Calculated properties

With transition-state theory on optB88-vdW//r2SCAN+rVV10 (no better than guessing on published processes), we obtain for the initial uptake of dicarbonyl(cyclopentadienyl)(ethyl)ruthenium with no inhibitor on TiN(111), with a full layer of O in the places of the next N, and H on one O in three versus amorphous SiO2 with 4.1 OH per nm² (precursor at 10 Pa) (remark: r2SCAN+rVV10 missed its lab check on sticking probabilities; first steps on ideal surfaces, not a film's selectivity; one patch of a glass that a learned potential made; the slab has a lower form; this approach missed its lab check on selectivity; uptake on SiO2 is rough; uptake on oxidised TiN is rough) a log10(rate on oxidised TiN / rate on SiO2) at 150 °C of -9.9, a log10(rate on oxidised TiN / rate on SiO2) at 250 °C of -8.3 and a log10(rate on oxidised TiN / rate on SiO2) at 350 °C of -7.2.